We ran PBE+D3(BJ) on a neutral H interstitial in willemite-II Si3N4 (I-43d) (28-atom cell, N-rich) (remark: doubtful: it includes the strain energy of another functional's geometry) and found that its formation enthalpy is 2.98 eV.
When the (001) surface of FeB (Pnma) (7.9 Å film) is calculated with optB88-vdW, the near-Fermi-level density of states (DOS, window half-width ≈ 0.2 eV) is 0.643 states/eV per atom, the spin polarization near the Fermi level is -43.19 % and the highest spin magnetic moment among all atomic sites is 1.814 Bohr magnetons.
When Fe₅Co₂MnPtNi (Pm) is calculated with GGA-PBEsol (remark: doubtful), the magnetization M is 1.93 Bohr magnetons per atom.
We ran GGA-PBEsol on RuNiAl₃ (I4mm) and found that its near-Fermi-level density of states (DOS, window half-width ≈ 0.4 eV) is 0.282 states/eV per atom.
We ran r2SCAN+D3(BJ) on the (100) surface of NaScZn4N4 (P2/m) (17.3 Å film) and found that its surface energy γ is 1.08 J m⁻².
We ran GGA-PBE on K4Li2AsP (Amm2) (under -3% of biaxial strain in the (001) plane (on the ordered crystal's own axes)) and found that its calculated width of the largest electronic gap close to E_F is 0.870 eV and its calculated electronic gap between occupied and empty levels is 0.870 eV.
When the neutral point defect V_Te (next to 3 Bi and 3 Sb) in a sheet of BiSbTe₃ (35-atom supercell) is calculated with r2SCAN+D3(BJ), the VBM depth below vacuum is 4.94 eV.
We ran LDA (VWN) on the (110) surface of antifluorite Li2S (Fm-3m) (4.0 Å film) (remark: doubtful: it includes the strain energy of another functional's geometry) and found that its surface energy γ is 0.58 J m⁻².
When a (11-20)-oriented Cd₂Zn₃Se₂Te₃ surface (R3m) (8.7 Å thick) is calculated with GGA-PBE, the avg. NN distance r_NN is 2.578 Å, the geometric slab thickness excluding atomic radii is 7.714 Å and the minimum nearest-neighbour distance is 2.418 Å.
When the point defect Pb_As (next to 3 Ca and 6 Cd) in Ca₂Cd₂AlAs (P-6) (1/6 substitution) is calculated with GGA-PBEsol, the a-axis length is 7.455 Å, the unit cell dimension c is 8.752 Å, the mean distance between the dopant and its 9 nearest neighbours is 3.087 Å and the relative change in volume per atom is 1.257 %.
When a (101)-oriented CuBi₂ surface (I4/mcm) (8.8 Å thick) is calculated with GGA-PBEsol, the E_vac − E_F is 4.10 eV.
When ordered Sr₀.₅Ca₀.₅F₂ (P4/mmm) is calculated with PBE+D3(BJ), the bulk elastic modulus is 73 GPa.
We ran DFT-LDA on the neutral point defect V_Si (site 6 of 6) in ordered Si₀.₅Ge₀.₅ (Cm) (Ge-rich limit, 36-atom supercell) and found that its formation enthalpy is 3.43 eV.
When the (110) face of tiemannite (HgSe) (4.4 Å thick) is calculated with TPSS, the VBM depth below vacuum is 5.43 eV. When HgSe (F-43m) is measured, the ionisation energy is 5.8 eV (photoelectric threshold).
We ran GGA-PBEsol on the (0001) surface of beta-MoSi2 (P6222) (6.6 Å film) and found that its surface energy γ is 2.32 J m⁻².
We ran GGA-PBEsol on the neutral point defect V_Mg in Mg₂SiO₄ (Fd-3m) (28-atom supercell) and found that its calculated width of the largest electronic gap close to E_F is 4.585 eV and its calculated electronic gap between occupied and empty levels is 0.000 eV. Experimentally, undoped Mg2SiO4 (forsterite, Pnma) has a band gap of 8.7 eV (300 K, normal-incidence specular reflectance).